DFT results

Formula & Symmetry & Theory & Remark & Result \\
\hline
BaSrMgMoO$_6$ & F$\bar{4}$3m & HSE06+BSE & - & lowest direct exciton binding energy 1.140 eV; optical gap (lowest bright exciton) 3.068 eV \\
LiLu$_2$NbO$_6$ & R3 & HSE06+BSE & doubtful & lowest direct exciton binding energy 1.149 eV; optical gap (lowest bright exciton) 4.633 eV; refractive index at 589 nm including excitonic effects 2.123 \\